Calculated properties

Compound; Case; Theory; Remark; Co-adsorption energy of both molecules before reaction (negative if bound) [eV]; Reaction energy (from the separated reactants to the separated products) [eV]; Reaction energy (from the separated reactants to the separated products, at the best site found) [eV]; Reaction energy (from the separated reactants to the adsorbed products, before desorption) [eV]
OH/NH-terminated β-Si3N4(0001) (6.0 OH/nm², 6.0 NH/nm²); etch step (*N)2(*NH)Si(OH) + HF(g) + HF(g) → (*N)(*NH)SiF(OH) + *NH + HF(g) (HF breaking the Si-N back bond (to *N), with a second HF as the proton's relay), 1.50 nm² cell; r2SCAN+rVV10; "not checked against measurements; the surface is metastable, as it has a lower form"; -1.28; -0.15; -0.37; -0.74